Computed values

At the r2SCAN+rVV10 level, the reaction [C2H2O2]H* + RuO4 → [C2H2O2]ORuO2(OH)* at a full inhibitor layer of acetic acid (bound by AcOH → C2H3O2* + ½ H2; 7.6 per nm²) on clean (0001) surface of ruthenium (supercell area of 1.57 nm²) (remark: not checked against measurements) shows a reaction energy from the separated reactants to the adsorbed products of -1.17 eV. At the r²SCAN level, Si replacing In paired with a vacancy on the O sublattice (Si_In–V_O) in bixbyite In2O3 (Ia-3) (charge +3, on the In site with 6 O at 2.13 to 2.23 Å, atom: Si with 4 O at 1.66 to 1.69 Å, part of the defect) shows a net Bader charge on Si in the ground state of 3.17 e. According to r2SCAN with HSE06 band edges, Sb at a substitutional site (Sb_C) in cubic C (Fd-3m) (remark: a further charge may be stable; this method missed its lab check) has a maximum stable charge state of 1 e and a lowest thermodynamically stable charge state of 0.00 e. At the HSE06-D3(BJ)//r2SCAN+rVV10 level, the reaction HfH3* + F* + H2(g) → HfH4* + HF(g) at a top Hf atom (originally bonded to 6 F) on (100) HfF4 (cell area 1.52 nm²) (remark: not checked against measurements) shows a reaction energy of the ligand uptake step of 1.90 eV. At the r2SCAN+rVV10 level, an SnS-type monolayer of GeS (at +2% biaxial strain, uniform polarization reversal at fixed lattice) (remark: not checked against measurements) shows an energy barrier ΔE for ferroelectric switching of 638.73 meV per 4-atom cell. According to r²SCAN, Al replacing N (Al_N) in tetragonal Ta4N3 (I4/mmm) (ordered alloy, ground-state site among the inequivalent ones) has a partial charge on aluminum from Bader analysis of 0.18 e, a local magnetic moment on Al of 0.0 μB, a relaxation volume ΔV_rel of 13.6 Å3, a nearest Al–Ta separation of 2.41 Å and a nearest Al–N separation of 3.13 Å. According to r2SCAN-D4//ωB97X-D3(BJ), the gas-phase dissociative electron attachment e⁻ + Mo(NtBu)2Br → Mo(NtBu)2⁻ + Br (remark: not checked against measurements) has a thermochemical threshold at 0 K of 2.98 eV. According to transition-state theory on PBEsol with r2SCAN+rVV10's prefactor, a single Si atom adsorbed on W(110) (remark: the same calculation in r2SCAN+rVV10 missed its lab check on barriers) has a hopping rate per path in the easiest direction at 25 °C of 0.12 s⁻¹, a hopping rate per path in the easiest direction at 100 °C of 65 s⁻¹, a hopping rate per path in the easiest direction at 250 °C of 87000 s⁻¹ and a hopping rate per path in the easiest direction at 400 °C of 4.7e+06 s⁻¹. According to r2SCAN on HSE06 geometries, Al replacing Si (Al_Si) in hafnon (HfSiO4) (charge 0, spin 1/2, about Cs symmetry, nucleus: Al with 4 O at 1.70 to 1.82 Å, part of the defect, 1.82 Å from the atom with the most spin) (remark: a lower, rearranged state exists; the isotropic part lacks core polarization) has a ²⁷Al isotropic hyperfine coupling constant of -22.9 MHz and a ²⁷Al anisotropic hyperfine constant b (A∥ = a + 2b) of 1.08 MHz. According to r²SCAN, an O atom (bonded to 3 In and 1 Zn; 2.53 Å from the defect) at an O vacancy holding one H (charge -1; as H on metal; the missing O was bonded to 3 In and 1 Zn; nearest metals Zn at 1.7 Å, In at 2.0 Å, In at 2.3 Å, In at 2.3 Å and Zn at 3.0 Å) in non-crystalline InGaZnO4 (remark: such values missed their lab check; a learned potential made the glass; it may ionize in a larger cell; metals trap two of the electrons, and in HSE06 such forms are almost never as stable as charge +1; the sign means little, as η is near 1) has a NQCC C_Q for ¹⁷O of -1.79 MHz and an EFG asymmetry parameter η of 0.97. According to r²SCAN, O replacing N paired with Sn replacing Ga (O_N–Sn_Ga) in GaN (charge state 0) has an avg. Bader charge (2 Ga sites, 2.2 Å from defect center) of 1.64 e, a net Bader charge of one gallium atom located 2.3 Å from the centre of the defect of 1.66 e, an avg. Bader charge (2 N sites, 2.9 Å from defect center) of -1.61 e, an avg. Bader charge (2 N sites, 3.0 Å from defect center) of -1.62 e, a net Bader charge of one gallium atom located 3.1 Å from the centre of the defect of 1.61 e and an avg. Bader charge (2 N sites, 3.2 Å from defect center) of -1.61 e. At the ωB97M-V//r2SCAN+rVV10 level, HfBr4 adsorbed on α-cristobalite SiO2(101) with a mixed termination of 2.4 trimethylsiloxy and 2.4 OH nm⁻² (associative (non-dissociative) adsorption at 0.61 nm⁻²) (remark: not checked against measurements; distant slab atoms move, so it may depend on the cell's size; one of several forms of this termination) shows an E_slab+ads − E_slab − E_ads,free of -1.07 eV. At the B2GP-PLYP-D3(BJ)//ωB97X-D3(BJ) level, the gas-phase dissociative ionization e⁻ + Si(nPr)Cl3 → Si(nPr)Cl2 + Cl⁺ + 2 e⁻ (remark: not checked against measurements) shows a thermochemical threshold at 0 K of 17.62 eV. According to transition-state theory on r2SCAN+rVV10, the reaction N-H* + SnCl4 → N-SnCl3* + HCl on amorphous Si2N2O with 1.7 NH2, 3.4 OH and 3.4 NH per nm² (1.18 nm² cell, gas at 10 Pa) (remark: this method missed its lab check on sticking probabilities; a higher saddle may lie on the way; an upper limit; its edge-sharing tetrahedra may be unusually reactive; one patch of a glass that a learned potential made; the slab has a lower form) has an Arrhenius activation energy for reaction from the adsorbed state (250 °C) of 0.77 eV, a log10 of the prefactor of the reaction from the adsorbed state in s⁻¹ at 250 °C of 13.1, a base-10 logarithm of the unimolecular rate constant from the adsorbed state in s⁻¹ at 250 °C of 5.6 and a log10 of the reaction probability at 250 °C of -2.0. At the r²SCAN level, an O atom (neighbours Ga at 1.91 Å (which has 3 O), Zn at 2.02 Å (4 O), Zn at 2.03 Å (4 O), Zn at 2.05 Å (4 O); 3.2 Å from the defect) at an O vacancy (charge +1; the missing O was bonded to 2 Ga and 1 Zn; nearest metals Ga at 1.6 Å, Zn at 1.8 Å, Ga at 2.1 Å, Zn at 3.4 Å and Zn at 3.4 Å) in Ga-Zn-O in the amorphous phase (Ga:Zn at. ratio 1:5) (remark: a learned potential made the glass; this form is never the stable one in HSE06) shows a s contribution to the local spin moment in the PAW sphere of 0.005 electrons and a l = 1 projected spin population in the atom's PAW augmentation sphere of 0.058 electrons. According to RPBE//rev-vdW-DF2, SiCl3F on Si-terminated Mo3Si(110) (remark: the same calculation in rev-vdW-DF2 missed its lab check) has a chemisorption or physisorption energy (negative if bound) of 0.27 eV and a ΔE_form (ref. HF(g), SiH4(g), HCl(g), H2(g)) of -2.94 eV.